At the DFT-r2SCAN level, SiGe:C (F-43m, N_C = 8.7×10²⁰ cm⁻³, 3.7% of Si sites) (periodically doped ordered alloy, neutral impurities, r2SCAN cell parameters from before doping, excluding SOC) (remark: not checked against measurements) shows a change in energy on doping of the lowest level arising from the conduction band edge splitting of -0.026 eV, a spectral weight of the lowest level of the split conduction band edge of 57 %, a doping-induced shift of the second-lowest level of the split conduction band edge of 0.043 eV and a spectral weight of the second-lowest level of the split conduction band edge of 40 %.

According to r²SCAN on HSE06 geometries, the point defect Cu$_\text{Zr}$ in monoclinic ZrO$_{2}$ (charge -2, spin 1/2, about C1 symmetry, nucleus: O with 4 Zr at 2.14 to 2.26 Å, 4.41 Å from the atom with the most spin) (remark: in a test radical the isotropic part was over 25% off the all-electron value) has a ¹⁷O hyperfine coupling (A$_{xx}$ + A$_{yy}$ + A$_{zz}$)/3 of -2.80 MHz and an anisotropic part b of the ¹⁷O hyperfine interaction (A∥ = a$_{iso}$ + 2b) of -1.20 MHz.

At the harmonic transition-state theory on RPBE//rev-vdW-DF2 level, the surface reaction Si(CH$_{3}$)$_{2}$(OH)_ads → Si(CH$_{3}$)(OH)_ads + CH$_{3}$_ads over Ru(0001) shows a log10(k$_{f}$/s⁻¹) at 200 °C of 9.2, a log10(k$_{f}$/s⁻¹) at 300 °C of 9.8, a log10(k$_{f}$/s⁻¹) at 400 °C of 10.2 and a log10 of the reverse reaction rate per site in s⁻¹ at unit coverages and 300 °C of 6.8.

At the transition-state theory on HSE06-D3(BJ)//r²SCAN+rVV10 with a CCSD(T) cluster correction level, the etch step (*Si)Si(OH)3 + H2O(g) + NH3(g) → *SiH + NH3(g) + Si(OH)4(g) (H2O breaking the last Si-Si back bond, with NH3 as the proton's relay; once the site has reacted with 2 H2O) on (111) surface of silicon with every outermost atom terminated by a single hydrogen atom (A$_{cell}$ = 1.15 nm²) (remark: r2SCAN+rVV10 missed its lab check on barriers; a higher saddle may lie on the way) shows a log10 k (k in s⁻¹, reaction from the adsorbed state, 25 °C) of -5.8, a log10 k (k in s⁻¹, reaction from the adsorbed state, 250 °C) of 1.2 and a log10 k (k in s⁻¹, reaction from the adsorbed state, 600 °C) of 4.9.

At the vdW-DF2 level, H$_{2}$S on clean Ti(0001) (associative (non-dissociative) adsorption at 0.84 nm⁻²) (remark: the same calculation in r2SCAN+rVV10 missed its lab check; at best metastable, as a reacted form is lower in r2SCAN+rVV10) shows an E$_{slab}$+ads − E$_{slab}$ − E$_{ads}$,free of -0.70 eV.

According to ωB97M-V//ωB97X-D3(BJ), gas-phase fragmentation of the PtCl₂(CO)₂⁻ anion to PtCl(CO)₂⁻ and atomic chlorine (remark: not checked against measurements) has a dissociation energy at 0 K of 2.12 eV.

At the DFT-PBEsol level, the Σ21 (541)[-111] symmetric tilt grain boundary in bcc W (remark: the same calculation in r2SCAN missed its lab check) shows a GB energy of 2.461 J/m².

According to RPBE, the interface between NaCl-type TaC(001) and fcc Rh(111) (lower crystal first, 3:5 ratio of surface cells, max. strain 2.2%, 14° between close-packed directions of adjacent crystals) (remark: the same calculation in r2SCAN missed its lab check; an idealized interface) has a work of adhesion between TaC (bottom) and Rh (top) of 2.43 J/m².

According to scalar-relativistic Hartree-Fock, an isolated neutral Fe–I atom pair (lowest state identified, atoms colliding head-on, vs. initial relative kinetic energy) (remark: not checked against measurements) has a distance of closest approach at 1000 eV of 0.622 angstrom and a distance of closest approach at 3000 eV of 0.4466 angstrom.

At the PBEsol on HSE06 geometries level, the (In$_\text{Zn}$–V$_\text{Zn}$) defect complex in ZnO (charge 0, spin 1/2, about C1 symmetry, nucleus: Zn with 4 O at 1.94 to 2.00 Å, 2.0 Å from the atom with the most spin) (remark: the isotropic part lacks core polarization) shows an isotropic hyperfine coupling constant of ⁶⁷Zn of -13.8 MHz and a ⁶⁷Zn dipolar hyperfine coupling T (A∥ = a$_{iso}$ + 2T) of -2.03 MHz.

At the HISS level, N on O's site in amorphous InGaZnO4 of low density (5.53 g/cm³) (at an O site originally bonded to Ga at 1.86 Å, Zn at 1.96 Å, In at 2.11 Å) (remark: a learned potential made the glass; not checked against measurements, and a related check on crystals missed; one site in one model) shows an energy of the oxygen vacancy filling reaction with half a molecule of N$_{2}$ (defect charge 0 unfilled and -1 filled, Fermi level at the conduction band minimum, negative if favoured) of -0.76 eV and an energy of the oxygen vacancy filling reaction with half a molecule of N$_{2}$ (defect charge +2 unfilled and -1 filled, Fermi level at the conduction band minimum, negative if favoured) of -1.39 eV.

According to optB88-vdW//rev-vdW-DF2, beta-PdCl$_{2}$ (remark: not checked against measurements; counts from a falsely ferromagnetic state of an element; has imaginary modes) has an enthalpy of formation at 298 K from solid Pd and Cl$_{2}$ gas at 1 bar (harmonic approximation) of -0.653 eV per atom.

At the RPBE//rev-vdW-DF2 level, surface-bound CH$_{3}$O on the (0001) facet of cobalt (slab cell with a surface area of 0.85 nm²) (remark: not checked against measurements; a forced packing, past saturation) shows an integral formation energy per adsorbate at 11.8 nm⁻² coverage, vs. CH$_{4}$(g), H$_{2}$O(g) and H$_{2}$(g) of 2.32 eV.

At the transition-state theory on rev-vdW-DF2//r²SCAN+rVV10 level, the reaction O-H* + Mo(MeCp)(CO)2(NO) → O-Mo(CO)2(NO)* + MeCpH (Mo(MeCp)(CO)2(NO) = dicarbonyl(methylcyclopentadienyl)(nitrosyl)molybdenum) at a full inhibitor layer of (dimethylamino)trimethylsilane (bound by SiMe3(NMe2) + H* → SiC3H9* + C2H7N; 2.7 per nm²) on amorphous Al$_{2}$O$_{3}$ with 7.2 OH/nm² (1.11 nm² supercell, gas pressure 10 Pa) (remark: not checked against measurements; from a constrained structure, not a true saddle; one patch of a glass that a learned potential made; the slab has a lower form; with estimated vibrations) shows a log10(r$_{net}$ / s⁻¹) per site at 150 °C, competing reactions neglected of -25.4, a log10(r$_{net}$ / s⁻¹) per site at 250 °C, competing reactions neglected of -20.9 and a log10(r$_{net}$ / s⁻¹) per site at 350 °C, competing reactions neglected of -17.8.

At the ωB97M-V//PBE0-D3(BJ) level, the gas-phase reaction BHCl2 → BHCl + Cl (remark: not checked against measurements) shows a Δ$_{r}$H(298 K) of 517.1 kJ mol⁻¹.

According to HSE06 ΔSCF on r²SCAN+rVV10 geometries, an F atom (in F5Mo; bonded to Mo, and to Ti of the surface; F-Mo 2.21 Å, F-surface Ti 1.92 Å) of reacted MoF6 (split into F5MoO (with O from the slab, on Ti) and F (on Ti)) on hydroxylated anatase TiO$_{2}$(001) at a terminal OH coverage of 4.7 nm⁻² (adsorbate coverage of 0.78 per nm²) (remark: not checked against measurements; the real surface's full reconstruction is left out; other products may be lower) has a ΔBE(F 1s) vs. F bonded to Mo in MoF$_{6}$(g) of -2.34 eV.

According to ωB97M-V//ωB97X-D3(BJ), gaseous As(NH2) (name: amidoarsenic) (remark: a ground state's spin is unsure) has an As 4p weight in the hole orbital created by vertical ionization of 76 %, a N 2p weight in the hole orbital created by vertical ionization of 22 % and an RMS radius of the orbital vacated by vertical ionization of 1.6 angstrom.

According to rev-vdW-DF2, Ag_Se in free-standing monolayer 2H-MoSe$_{2}$ has a most stable charge state for E$_{F}$ at midgap of 0.00 e.

According to r²SCAN+rVV10 on rescaled rev-vdW-DF2 geometries, Mo in place of one Si atom in the top plane of the Si-terminated MnP-type RhSi(011) surface (axes b < a < c) (remark: the same calculation in rev-vdW-DF2 missed its lab check on pure metals; magnetic, but relaxed without spin; reference state: a whole plane shifted sideways, so it may depend on the slab's size) has an impurity segregation energy, E(this site) − E(same site type 4.2 Å deep) of -0.05 eV.

At the r²SCAN+rVV10//rev-vdW-DF2 level, the reaction CHCHCHCHC(C)O* + O* → CCHCHCHC(C)O* + OH* on Ir(211) (remark: the same calculation in rev-vdW-DF2 missed its lab check; a much lower path may exist) shows an E$_{act}$ vs. separately adsorbed reactants of 2.14 eV.

At the PBE0-D3(BJ) on a saddle from the learned potential OrbMol-v2 level, the gas-phase oxidative addition Rh(EtCp) + H2 → RhH2(EtCp) (remark: not checked against measurements; DFT didn't confirm this saddle) shows a transition-state electronic energy relative to the separated reactants (triplet path, step 1 of 2) of -2.1 kJ/mol.

According to HISS, a-In-Ga-Zn-O (In:Ga:Zn = 2:1:1) containing an O_i defect (at a site where it rests at charge 0 as a peroxide ion, with O bonded to Ga at 1.87 Å, In at 2.22 Å, and O bonded to Zn at 2.12 Å, In at 2.13 Å, In at 2.50 Å, Fermi level at the conduction band minimum, against ½O2) (remark: a learned potential made the glass; not checked against measurements, and a related check on crystals missed; one site in one model; includes a lasting rearrangement of the glass) has a defect formation energy E^f[X^q] for q = -2 of -1.69 eV.

According to r²SCAN-D4//ωB97X-D3(BJ), the reaction WO(NH$_{2}$)$_{2}$(g) + e⁻ → WO(NH$_{2}$)⁺(g) + NH$_{2}$⁻(g) + e⁻ (remark: not checked against measurements; a ground state's spin is unsure) has a thermochemical threshold at 0 K of 11.49 eV.

At the DFT-r2SCAN level, an O atom (bonded to 1 In and 2 Ga; 2.96 Å from the defect) at an O vacancy (charge 0; the missing O was bonded to 1 In, 1 Ga and 1 Zn; nearest metals Ga at 1.6 Å, Zn at 1.6 Å, In at 2.0 Å, In at 3.5 Å and Ga at 3.6 Å) in amorphous mixed oxide of indium, gallium and zinc in the atomic proportions 2:1:2 (remark: such values missed their lab check; a learned potential made the glass) shows a ¹⁷O C_Q of -3.51 MHz and a quadrupolar asymmetry parameter η$_{Q}$ of 0.55.